DFT results

Calculations on Tl₂CoCl₄ (P2₁/m) with r2SCAN+U+rVV10 shifted to the HSE06 gap yield a refractive index along the b axis at 589 nm of 1.97, a refractive index at 589 nm nearly normal to the bc plane of 2.00 and a 589 nm refractive index for polarization 3° off the c-axis of 2.03. Calculations on YPt2B2 (C2/c) with r2SCAN yield an interband ε2 averaged over 800–2500 nm of 28. Calculations on AgMn2GeTe4 (I-42m) with r2SCAN+rVV10 yield an average Bader volume per Ag atom of 25.3 Å3, an average Bader volume per Mn atom of 17.3 Å3, an average Bader volume per Ge atom of 22.8 Å3 and an average Bader volume per Te atom of 41.8 Å3. Calculations on MgNiMn₃O₈ (R3̄m) with r2SCAN+U yield a m* of holes parallel to the (001) plane of 3.6 m0 and a hole mass parallel to the c-axis of 1.4 m0. With r2SCAN, we obtain for Pd4AuBi (C2/m) a reflectivity (450 nm) of 53 %, a reflectivity (550 nm) of 59 %, a reflectivity (633 nm) of 64 % and a reflectivity (650 nm) of 65 %. With HSE06, we obtain for Tl₂BaO₄ (Fd3̄m) a calculated smallest direct gap of 1.94 eV, a calculated fundamental gap including spin–orbit effects of 1.83 eV and a calculated direct band gap with SOC of 1.94 eV. Calculations on ScZrPt₆ (P4/mmm) with r2SCAN yield an interband imaginary permittivity ε″ at 0.5 eV of 12, an interband imaginary permittivity ε″ at 0.75 eV of 22, an interband imaginary permittivity ε″ at 1 eV of 16, an interband imaginary permittivity ε″ at 1.25 eV of 17, an interband imaginary permittivity ε″ at 1.5 eV of 21 and an interband imaginary permittivity ε″ at 2 eV of 38. With r2SCAN, we obtain for Rb₂Zn(N₃)₄ (Pca2₁) a bulk modulus B of 16 GPa. With r2SCAN, we obtain for SrLaIn₂ (P4/mmm) a L* value of 84, a CIELAB a* of -4, a yellowness (b*) of 5 and a metric chroma C*ab of 7. Calculations on Ru2MnAl (Fm-3m) with r2SCAN yield an average volume per atom of 13.1 A^3/atom. With r2SCAN, we obtain for Y₂IrSi₂ (C2/m) an E_f of -1.05 eV atom⁻¹. With r2SCAN+rVV10, we obtain for C₃H₆NNaO₄ (P2₁/c) an elastic tensor component C11 of 49.9 GPa, an elastic tensor component C12 of 17.8 GPa, an elastic tensor component C13 of 11.2 GPa, an elastic tensor component C22 of 94.3 GPa, an elastic tensor component C23 of 7.6 GPa and an elastic tensor component C33 of 36.9 GPa.